r2SCAN run on η2-AlCu, 300 K (remark: metallic, and in good metals electrons carry most of the heat; the lattice part leaves out scattering by electrons, so may be too high) finished: κ_e (Wiedemann–Franz, 300 K) = 150 W m-1 K-1, phonon thermal conductivity (κ_ph) = 5.0 W m-1 K-1, k_L (no isotope scattering) = 5.1 W m-1 K-1, κ_lat (grain size 100 nm) = 3.2 W m-1 K-1, lattice thermal diffusivity = 1.8 mm²/s, C_V = 2.75 MJ/(m³ K), anharmonic phonon linewidth as a percentage of phonon frequency (weighted by heat capacity) = 2.3
HSE06 with spin–orbit coupling run on trigonal Al₂CaGe₂ in P3̄m1 finished: thermopower of the undoped material at 300 K assuming DOS-proportional scattering = -16 uV/K, thermopower of the undoped material at 600 K assuming DOS-proportional scattering = -23 uV/K, thermopower of the undoped material at 900 K assuming DOS-proportional scattering = -32 uV/K
PBEsol with spin–orbit coupling run on Cu3Au-type Pt₃Zn finished: bulk resistivity at room temperature = 25.0 μΩ·cm
r2SCAN run on TmCuB5O10 in Ibam, at 300 K finished: median speed of the phonons responsible for heat conduction along the hardest heat-flow direction = 2.3 km/s, median relaxation time τ of the heat carriers in the most thermally resistive direction = 7.1 ps